DFT results

Formula & Space group & Case & Theory & Remark & Result \\
\hline
Ba$_2$LaSbO$_6$ & R$\bar{3}$, No. 148 & - & DFT-r2SCAN & - & maximum phonon frequency 721 1/cm; mean vibrational frequency 276 1/cm; Debye temperature from the mean phonon frequency 530 K; maximum phonon gap 80 1/cm; ZPVE 51.4 meV atom⁻¹; isochoric specific heat capacity (298 K) 0.329 J/(g K) \\
MnP$_2$S$_6$ & C2, No. 5 & evaluated at temperature T = 300 K & r2SCAN+rVV10 & - & median group velocity v$_g$ of the heat carriers in the most thermally resistive direction 1.9 km/s; κ-weighted median phonon lifetime for transport along the least conductive direction 37 ps \\
HoNiSb & F-43m & - & DFT-r2SCAN & - & isochoric specific heat capacity (298 K) 0.208 J/(g K) \\
In$_2$TeS$_2$ & I4$_1$md, No. 109 & XPS Te 3d signal, reference: NiTe2, in space group 164 & DFT-r2SCAN & - & binding energy relative to the valence band maximum 571.83 eV; core-level binding energy shift -0.79 eV; initial-state shift -1.92 eV; BE shift due to core-hole screening 1.13 eV \\
Sr$_2$CaUO$_6$ & P2$_1$/c, No. 14 & - & DFT-r2SCAN & without LO-TO splitting & highest-frequency Γ mode without LO–TO splitting 722 1/cm \\
YCu$_7$O$_{12}$ & Im$\bar{3}$, No. 204 & - & DFT-r2SCAN & - & mean Y on-site force constant 120 N/m; mean Cu on-site force constant 335 N/m; mean O on-site force constant 212 N/m \\
tetragonal potassium azide & - & - & DFT-r2SCAN & - & one-dimensional r.m.s. amplitude of vibration of potassium atoms at 298 K 0.142 angstrom; one-dimensional r.m.s. amplitude of vibration of nitrogen atoms at 298 K 0.150 angstrom \\
wurtzite-derived Mg$_2$PN$_3$ & - & - & DFT-r2SCAN & - & S$_{11}$ at 0 K 4.02 1/TPa; S$_{22}$ at 0 K 4.67 1/TPa; S$_{33}$ at 0 K 6.69 1/TPa; S$_{12}$ at 0 K -0.92 1/TPa; S$_{13}$ at 0 K -1.41 1/TPa; S$_{23}$ at 0 K -2.13 1/TPa \\